| compound | system | functional | normal kinetic energy of the Cu atom at 13.01 fs [eV] | normal kinetic energy of the Cu atom at 23.59 fs [eV] | normal kinetic energy of the Cu atom at 36.99 fs [eV] | normal kinetic energy of the Cu atom at 49.1 fs [eV] | normal kinetic energy of the Cu atom at 65.36 fs [eV] | normal kinetic energy of the Cu atom at 83.3 fs [eV] |
|---|---|---|---|---|---|---|---|---|
| copper (111) (clean starting surface, added oxygen coverage 4.6 nm⁻²) | recoil ejection of Cu from the surface, θ = 0° kick along the outward normal to Cu, 6.947 eV, anchored by 9 Cu-Cu and 1 Cu-O bonds, 1.10 Å below the highest atom, 0.66 nm² cell, 0 K, single trajectory | r2SCAN molecular dynamics | 6.15 | 5.52 | 4.81 | 4.04 | 3.09 | 2.26 |